First-principles data

BiScSe in P4/nmm | r²SCAN+rVV10 | formation energy -1.19 eV/atom
ordered ScSe0.75S0.25 in P-3m1, #164 | r2SCAN | formation energy -1.92 eV/atom
BaMgThTiO6 in Pc | r2SCAN | formation energy -3.45 eV/atom
Hf2ZrB4N in R-3m, #166 | r2SCAN | formation energy -1.26 eV/atom